Crystal; System; Functional; Remark; Result
amorphous In-Ga-Zn-O (In:Ga:Zn = 5:1:6); "H atom (neighbours In at 1.78 Å (which has 4 O); nearest O at 2.45 and 2.47 Å) at an O vacancy with one H 2.7 Å away (charge 0; as H on metal; the missing O was bonded to 2 In and 2 Zn; the metals nearest to the vacant site are In at 2.0 Å, Zn at 2.0 Å, In at 2.2 Å, Zn at 2.7 Å and Ga at 3.6 Å)"; LAK on r²SCAN geometries; "not checked against measurements; a learned potential made the glass; this form is never the stable one in HSE06"; "isotropic ¹H hyperfine coupling 60.4 MHz; principal ¹H hyperfine value (smallest in size) 59.1 MHz; principal ¹H hyperfine value (middle in size) 59.5 MHz; principal ¹H hyperfine value (largest in size) 62.5 MHz"
amorphous In-Ga-Zn-O (In:Ga:Zn = 1:2:1); "H that isn't a hydroxyl's at an O vacancy holding one H (charge 0; with one electron trapped on metals)"; r2SCAN meta-GGA; "not checked against measurements; a learned potential made the glass; such forms are almost never the stable ones; some sites may ionize in a larger cell; some sites have a separate and much higher structure than the next lower charge's"; "isotropic ¹H hyperfine coupling (mean over 21 sites) 50 MHz; isotropic ¹H hyperfine coupling (lowest of 21 sites) -5.0 MHz; isotropic ¹H hyperfine coupling (highest of 21 sites) 147 MHz; scatter (1σ) of the isotropic ¹H hyperfine coupling (over 21 sites) 46 MHz; isotropic ¹H hyperfine coupling (mean over the 5 sites where it's bonded to 1 Ga) 24 MHz"
amorphous Ga-Zn oxide (Ga:Zn = 5:1); "H atom (neighbours Ga at 1.71 Å (which has 4 O), Zn at 1.74 Å (3 O); nearest O at 2.61 and 2.64 Å) at an O vacancy holding one H (charge 0; as H on metal; the missing O was bonded to 2 Ga and 1 Zn; nearest metals Ga at 1.8 Å, Zn at 2.0 Å, Ga at 2.2 Å, Ga at 2.6 Å and Ga at 2.8 Å)"; r2SCAN meta-GGA; "not checked against measurements; a learned potential made the glass; it may ionize in a larger cell; this form is never the stable one in HSE06"; "isotropic ¹H hyperfine coupling 112 MHz; principal ¹H hyperfine value (smallest in size) 107 MHz; principal ¹H hyperfine value (middle in size) 108 MHz; principal ¹H hyperfine value (largest in size) 121 MHz"
amorphous oxide of Ga and Zn in the atomic ratio 1:2; "H atom (neighbours Ga at 1.58 Å (which has 3 O); nearest O at 2.70 and 2.71 Å) at an O vacancy holding one H (charge 0; as H on metal; the missing O was bonded to 2 Ga and 1 Zn; nearest metals Ga at 1.7 Å, Ga at 2.0 Å, Zn at 2.1 Å, Zn at 2.5 Å and Zn at 3.4 Å)"; r2SCAN meta-GGA; "not checked against measurements; a learned potential made the glass; this form is never the stable one in HSE06"; "isotropic ¹H hyperfine coupling 81.5 MHz; principal ¹H hyperfine value (smallest in size) 74.5 MHz; principal ¹H hyperfine value (middle in size) 75.8 MHz; principal ¹H hyperfine value (largest in size) 94.1 MHz"
amorphous InGaZnO4 of low density (4.75 g/cm³); "H atom (nearest O at 0.973 and 2.36 Å; its O has Ga at 2.07 Å (which has 5 O), Zn at 2.15 Å (4 O), In at 2.32 Å (5 O)) at interstitial H (charge 0; as a hydroxyl; nearest metals Ga at 2.4 Å, Zn at 2.6 Å, In at 2.7 Å, Ga at 3.2 Å and Zn at 3.2 Å)"; r2SCAN meta-GGA; "not checked against measurements; a learned potential made the glass; it may ionize in a larger cell"; "isotropic ¹H hyperfine coupling 0.1 MHz; principal ¹H hyperfine value (smallest in size) -0.8 MHz; principal ¹H hyperfine value (middle in size) -1.1 MHz; principal ¹H hyperfine value (largest in size) 2.3 MHz"
amorphous In-Ga-Zn-O (In:Ga:Zn = 1:1:2); "H that isn't a hydroxyl's at an O vacancy holding one H (charge 0; with one electron trapped on metals)"; LAK on r²SCAN geometries; "not checked against measurements; a learned potential made the glass; such forms are almost never the stable ones; some sites may ionize in a larger cell; some sites have a separate and much higher structure than the next lower charge's"; "isotropic ¹H hyperfine coupling (mean over 22 sites) 39 MHz; isotropic ¹H hyperfine coupling (lowest of 22 sites) 1.0 MHz; isotropic ¹H hyperfine coupling (highest of 22 sites) 198 MHz; scatter (1σ) of the isotropic ¹H hyperfine coupling (over 22 sites) 47 MHz; isotropic ¹H hyperfine coupling (mean over the 4 sites where it's bonded to 1 Ga and 1 Zn) 29 MHz; isotropic ¹H hyperfine coupling (mean over the 3 sites where it's bonded to 1 In and 1 Zn) 59 MHz"